H interstitial in low-density amorphous InGaZnO4 (5.24 g/cm³), in charge state -1, bonded as H–O(Ga)(In)2 with O–Ga 1.93 Å and O–In 2.09, 2.62 Å, next O 1.59 Å from H by r2SCAN meta-GGA (remark: a learned potential made the glass; this method's wavenumbers just missed their lab check) => O-H stretching vibration wavenumber without anharmonic correction 2794 1/cm, O-H bond length 1.012 Å, net charge on H by Bader partitioning 0.64 e